Calculated properties

crystal, space group, case, theory, result
Sc3Fe7B2, "R-3m, No. 166", (10-14) slab, r²SCAN, work function 3.63 eV
Sb2TeS2, Pnma, -, r2SCAN+rVV10, calculated minimum direct band gap 0.79 eV